DFT results

compound, space group, system, functional, remark, result
monolayer of NbOBr₂ isostructural with NbOI₂, -, "in a form with no polar shift, on its own relaxed lattice", LDA, not checked against measurements; it has no polar well, energy relative to the polar form 0.0 meV per 8-atom cell
tetragonal SrTiO3, I4/mcm, "Cu on Ti's site, charge -1, spin 1, about C1 symmetry", DD-PBE0 on HSE06 geometries, some of the distortion may be the host's own, net spin on all the Cu atoms 1.05 electrons; net spin on all the O atoms 0.88 electrons; net spin on all the Sr atoms -0.02 electrons; net spin on all the Ti atoms 0.09 electrons
amorphous SiO₂ bearing 4.1 silicon-bound CH₃ groups per square nanometer, -, "surface O atom (bonded to Si, and to Hf of the adsorbate; 0.5 Å below the adsorbate-free surface's top heavy atom) beside reacted HfCl4 (split into Cl3Hf (on O) and Cl (on Si)), coverage 0.69 per nm²", r²SCAN ΔSCF on r²SCAN+rVV10 geometries, "its lab check passed, but had no case like this; one small patch, and a learned potential made the glass; other products may be lower", "core-level O 1s binding energy (from the vacuum level of the adsorbate-free surface, calibrated to one measured line) 536.72 eV; core-level O 1s binding-energy shift (relative to the substrate's own line) -0.62 eV; initial-state part of the O 1s shift (relative to the substrate's own line) 0.02 eV; final-state (screening) part of the O 1s shift (relative to the substrate's own line) -0.64 eV"
wurtzite ZnO, P63mc, "Ga on Zn's site next to a vacancy of Zn, charge 0, spin 1/2, about C1 symmetry, nucleus: Zn with 4 O at 1.94 to 2.00 Å, 2.0 Å from the atom with the most spin", HSE06, -, quadrupole coupling eQVzz/h of ⁶⁷Zn 16.4 MHz; field-gradient asymmetry η 0.42; net spin on the atom (in its Voronoi cell) 0.005 electrons; net s spin on the atom (in its PAW sphere) -0.005 electrons; net p spin on the atom (in its PAW sphere) -0.006 electrons; net d spin on the atom (in its PAW sphere) 0.016 electrons
rutile TiO₂ with 1 Ti replaced by Mg and 1 oxygen vacancy in a supercell of 8 formula units, -, "lowest arrangement found, (001) film at 0% biaxial strain, space group Cm", HSE06 on r²SCAN+rVV10 geometries, not checked against measurements, calculated band gap 3.78 eV
SiO₂ on the {0001} faces of 4H-SiC, -, "C dangling bond (backed by three Si) (charge -1; 0.8 Å into the 4H-SiC from the interface at the C face (000-1) of 4H-SiC; nearest its centre are C at 0.0 Å, Si at 1.8 Å and Si at 1.8 Å) in a stack", PBEsol on HSE06 geometries, atoms' shifts narrowly missed their lab check; one small model of the interface, "initial-state C 1s binding-energy shift caused by the defect (one atom 0.0 Å from the defect's centre) -1.75 eV; initial-state Si 2p binding-energy shift caused by the defect (mean over 3 atoms 1.8 Å from the defect's centre) -0.87 eV; initial-state C 1s binding-energy shift caused by the defect (mean over 2 atoms 3.0 Å from the defect's centre) -0.59 eV; initial-state C 1s binding-energy shift caused by the defect (mean over 6 atoms 3.1 Å from the defect's centre, the lower in value of 2 sorts there) -0.57 eV; initial-state C 1s binding-energy shift caused by the defect (one atom 3.1 Å from the defect's centre, the higher in value of 2 sorts there) -0.54 eV; initial-state O 1s binding-energy shift caused by the defect (one atom 3.1 Å from the defect's centre, the lower in value of 2 sorts there) -0.69 eV"
gallium nitride, -, "defect pair of a Ga vacancy and an O atom occupying a N lattice site, charge +1, spin 3/2, about Cs symmetry, nucleus: Ga with 4 N at 1.93 to 1.94 Å, 1.93 Å from the atom with the most spin, mean of 2 alike, the lower in isotropic coupling's size of 2 such", DD-PBE0 on HSE06 geometries, a state with opposed spins is lower; the ground state is unsure, quadrupole coupling eQVzz/h of ⁶⁹Ga 10.2 MHz; net spin on the atom (in its Voronoi cell) -0.004 electrons
amorphous gallium-zinc oxide (1:5 Ga:Zn), -, "Ga atom (with a share of the trapped electrons; neighbours O at 1.93, 1.99, 2.01 and 2.08 Å; nearest metal Zn at 2.39 Å; 2.26 Å from the defect) at an O vacancy holding one H (charge -1; as H on metal; the missing O was bonded to 1 Ga and 3 Zn; nearest metals Zn at 1.4 Å, Zn at 1.9 Å, Zn at 2.0 Å, Ga at 2.3 Å and Zn at 3.3 Å)", r²SCAN, "such values missed their lab check; a learned potential made the glass; it may ionize in a larger cell; metals trap two of the electrons, and in HSE06 such forms are almost never as stable as charge +1", quadrupole coupling C_Q of ⁷¹Ga -21.0 MHz; field-gradient asymmetry η 0.61
amorphous InGaZnO₄, -, "Ga atom (neighbours O at 1.82, 1.84 and 1.90 Å; nearest metal In at 3.11 Å; 1.85 Å from the defect) with the most spin in its sphere at an O vacancy (charge +1; the missing O was bonded to 2 In and 1 Ga; nearest metals Ga at 1.9 Å, In at 2.1 Å, In at 3.0 Å, Ga at 3.7 Å and Ga at 3.7 Å)", r²SCAN, a learned potential made the glass; it may ionize in a larger cell; this form is never the stable one in HSE06, net s spin on the atom (in its PAW sphere) 0.103 electrons; net p spin on the atom (in its PAW sphere) 0.088 electrons; net d spin on the atom (in its PAW sphere) 0.006 electrons
an adlayer of C2H5 on Ir(111), -, 1.03 nm² cell, RPBE//rev-vdW-DF2, "a forced packing, past saturation", "mean formation energy per adsorbate (9.7 per nm², against CH4(g) and H2(g)) 3.18 eV"
N on O's site in amorphous In-Ga oxide (In:Ga = 3:1), -, "at an O site originally bonded to Ga at 1.82 Å, In at 2.23 Å, In at 2.24 Å", HSE06, "a learned potential made the glass; not checked against measurements, and a related check on crystals missed; one site in one model", "reaction energy of filling the O vacancy (negative if favourable) (from ½N2, charge 0 when empty and -1 when filled, Fermi level at the conduction band minimum) 0.52 eV; reaction energy of filling the O vacancy (negative if favourable) (from ½N2, charge +2 when empty and -1 when filled, Fermi level at the conduction band minimum) 0.39 eV"
gallium arsenide, -, "Zr atom occupying a Ga lattice site, charge +1, no free-carrier scattering, 1e20 defects/cm³, 300 K, relaxation-time approximation", r²SCAN + T-matrix and Boltzmann transport, this method missed its lab check on dopants that give free carriers; the defect's scattering is probably a little low, phonon frequency (below which 50% of the heat is carried) 1.6 THz; phonon mean free path (below which 50% of the heat is carried) 120 nm
the aqueous cleavage of the Ge-H bond of GeH(GeH3)2-H (a cluster model of germanium) by OH⁻, -, "4 further explicit waters, etchant at 1 mol/L, an alternative to the lowest path found, direct path with no adduct", ωB97M-V/C-PCM//B3LYP-D4, this method missed its lab check; ωB97M-V's barriers for Ge and SiGe are far above those from measured etch rates, Gibbs energy barrier at 25 °C (largest rise from the reactants or any minimum reached first) 136.1 kJ/mol
an isolated pair of neutral Sc and In atoms, -, "lowest electronic state found, classical scattering by the repulsive part of the potential, by centre-of-mass energy", scalar-relativistic Hartree-Fock, not checked against measurements, momentum-transfer cross section (at 100 eV) 4.62 Å²; momentum-transfer cross section (at 300 eV) 2.70 Å²; momentum-transfer cross section (at 1000 eV) 1.41 Å²; momentum-transfer cross section (at 3000 eV) 0.716 Å²
gas-phase reaction Al(CH3)3 + Si(NH2)4 → Al(CH3)2(NH2) + Si(CH3)(NH2)3, -, second reactant: a molecular model of an amino group; surface modeled: silicon nitride, ωB97X-D3(BJ), -, Al-C distance (reacting bond in the first reactant) 1.96 Å; Al-C Mayer bond order (reacting bond in the first reactant) 1.05; Hirshfeld charge on the Al in the first reactant 0.59 e; Si-N distance (reacting bond in the second reactant) 1.72 Å; Si-N Mayer bond order (reacting bond in the second reactant) 1.18; Hirshfeld charge on the Si in the second reactant 0.46 e
polar orthorhombic (Pca21) HfO₂ with Te on 3.12% of the cation sites, -, "stress-free, one quasi-random Hf31TeO64 cell", HSE06, -, mean static permittivity (at fixed strain) 21.5; static permittivity along the long axis a (at fixed strain) 19.5; static permittivity along b (at fixed strain) 23.3; static permittivity along the polar axis c (at fixed strain) 21.7